AuMgSr (Pnma) by r2SCAN -> minimum ħω_p over polarizations 3.35 eV, fraction of incident solar radiation absorbed by a flat surface 32 %, plasmonic figure of merit −ε′/ε″ at 350 nm 0.99, spectral reflectance at 350 nm 55 %, luminous transmittance in daylight (10 nm film) 31 %, absolute reflectance anisotropy between polarizations at 350 nm 15 points
LiMgOs2Si2 (P4mm) by r2SCAN -> magnetization M 0.00 μ_B/atom
ZrCu2Br6 (P-3) by r2SCAN+rVV10 with independent particles and HSE06's gap, at 589 nm -> refractive-index anisotropy Δn at 589 nm (when below the direct energy gap) 0.339, n at 589 nm (for ħω < direct Eg) 2.43
AgTaO3 (silver tantalate) (R-3c) by HSE06 -> calculated smallest direct band-gap energy Eg,dir 3.60 eV, density 9.20 g cm⁻³, energy relative to the most stable decomposition products 8 meV atom⁻¹ [lab value: AgTaO3 (perovskite type): density 9.244 g/cm³ (X-ray cell volume)]
Na2MgPO4F (Pbcn) by r2SCAN -> density 2.96 g cm⁻³, energy relative to the most stable decomposition products -34 meV atom⁻¹, cohesion energy 4.96 eV atom⁻¹
delafossite CuScO2 (R-3m), temperature: 300, bands: hse06, carriers: holes, doping: 19 by strained cells' levels (r2SCAN, without spin-orbit coupling) -> valence-band deformation potential 0.7 eV
ScAl(PO4)2 (I-4m2) by r2SCAN -> heat of formation -2.85 eV atom⁻¹
Y2Ag2In (I4/mmm) by r2SCAN -> magnetization M 0.00 μ_B/atom
Ga5Ti3 (Pmmm) by r2SCAN -> density 6.61 g cm⁻³, energy relative to the most stable decomposition products 19 meV atom⁻¹, cohesion energy 4.01 eV atom⁻¹, DOS at EF 0.45 per eV per atom
Mg3AuAl2 (Pmma), wavelength: 250, thickness: 10 by PBEsol -> CIELAB b* 1, chroma C* 1, fraction of incident solar radiation absorbed by a flat surface 16 %, luminous transmittance in daylight (10 nm film) 18 %, hyperbolic window width ΔE 0.00 eV, absolute reflectance anisotropy between polarizations at 250 nm 3 points
MgIn2Te4 (magnesium indium telluride) (I-4) by r2SCAN+rVV10 -> average volume per atom 35.2 Å³/atom
AgYO2 (R-3m) by DD-r2SCANH with spin-orbit coupling -> calculated band gap Eg 4.54 eV